Within r²SCAN-D4//ωB97X-D3(BJ), the gas-phase dissociative ionization e⁻ + BMe(OEt) → B(OEt) + CH3⁺ + 2 e⁻ (remark: not checked against measurements) is found to have a thermodynamic threshold energy at 0 K of 12.70 eV. Within B2GP-PLYP-D3(BJ)//ωB97X-D3(BJ), the gas-phase dissociative ionization e⁻ + RuCpMe(CO) → RuCpMe⁺ + CO + 2 e⁻ (remark: not checked against measurements) is found to have a thermodynamic threshold energy at 0 K of 9.06 eV. the gas-phase ion-pair formation e⁻ + AlH3(NHMe2) → AlH3⁻ + HNMe2⁺ + e⁻ was studied in B2GP-PLYP-D3(BJ)//ωB97X-D3(BJ) (remark: not checked against measurements), where its thermodynamic threshold energy at 0 K equals 9.26 eV. the reaction InH$_{2}$(g) + e⁻ → InH⁺(g) + H(g) + 2e⁻ was studied in PBE0-D3(BJ)//ωB97X-D3(BJ) (remark: not checked against measurements), where its thermodynamic threshold energy at 0 K equals 9.34 eV.